Simulation summary

DFT-r2SCAN run on monoclinic ZrTaIr₂Si₂ in P2₁/m, point defect Ge_Si (9-fold site), 1/8 substitution finished: lattice parameter along the a axis = 6.487 Å, cell length b = 3.887 Å, unit cell dimension c = 7.339 Å, average distance from the dopant site to its 9 nearest neighbors = 2.650 Å, change in cell volume per atom = 0.663 %